First-principles data

1. triclinic C₁₀H₁₀O₄Se₂ [P1̄, No. 2], in the C₁₀H₁₀O₄S₂ lattice: r2SCAN+rVV10 (remark: doubtful) mean electron effective mass 1.54 m_e
2. C4Br6 [R-3m], at 4.5 GPa: r2SCAN+D3(BJ) mean electron effective mass 0.89 m_e
3. cubic PbSiCl₆ [Fm3̄m, No. 225]: PBEsol mean electron effective mass 0.32 m_e
4. monoclinic CsTiSe₂ [C2/c, No. 15], under biaxial strain of -3% in the (100) plane: r²SCAN (remark: doubtful) mean electron effective mass 2.03 m_e